Computed values

MoWRu$_4$Ni$_4$ in Amm2; SOGGA11; volume per atom: 13.3 Å³ per atom